Simulation summary

The (20-21) surface of SrNi3In2 [P6/mmm] (no spin) was studied in r²SCAN, where its workfunction equals 3.9 eV.
ordered HfTe$_{0.25}$Se$_{1.75}$ [P3m1] was studied in r2SCAN+rVV10, where its magnetic moment equals 0.0 Bohr magnetons per atom.
CaNi$_4$Zn$_9$ [I4/mcm] was studied in r²SCAN, where its calculated E$_g$ equals 0.0 eV.
Within r²SCAN, W$_3$Al [P4/nmm] is found to have an atomic volume of 16 Å^3/atom.
Within r²SCAN, KMo$_2$O$_4$ [P$\bar{1}$] is found to have an atomic volume of 14 Å^3/atom.
La15Pt44B16 [I4mm] was studied in r²SCAN, where its atomic volume equals 17 Å^3/atom.
BeCrO$_4$ [I$\bar{4}$] was studied in r2SCAN+rVV10, where its magnetic moment equals 0.0 Bohr magnetons per atom.
Within r²SCAN, Ni$_3$Pt$_6$InSn$_2$Sb$_6$ [Cmcm] is found to have a magnetic moment of 0.0 Bohr magnetons per atom.
The (10-18) surface of GeSi4H2 [P-3m1] was studied in r2SCAN+D4 (remark: may be polar), where its γ$_{surf}$ equals 1.0 J m⁻².
Within r²SCAN, the (130) surface of Tb$_{15}$P$_{14}$ [I4/m] is found to have a workfunction of 3.6 eV.
Ti$_5$ZnSb$_2$ [I4/mcm] was studied in r2SCAN+rVV10, where its G equals 74 GPa and its modulus of elasticity equals 186 GPa.
Within r²SCAN, CuMoN2 [P-6m2] is found to have a magnetic moment of 0.2 Bohr magnetons per atom.
CuMo$_2$SbO$_8$ [C2/c] was studied in r²SCAN, where its density ρ equals 5.73 g/cm^3, its signed distance to the hull of all other phases (positive above) equals 3 meV atom⁻¹ and its cohesion energy equals 5.13 eV per atom.
Sc3Ti3C4 [Cm] was studied in r²SCAN, where its density ρ equals 3.94 g/cm^3, its signed distance to the hull of all other phases (positive above) equals 70 meV atom⁻¹, its cohesion energy equals 6.39 eV per atom and its electronic density of states at the Fermi level N(E$_F$) equals 0.42 per eV per atom.
Within r²SCAN, TaSn$_2$ [Fddd] is found to have a calculated E$_g$ of 0.0 eV.
Within r2SCAN+U+rVV10, (H$_3$O)PbFe$_5$(HSO$_4$)$_6$(SO$_4$)$_6$ [P1] is found to have an E$_{form}$ of -1.5 eV per atom.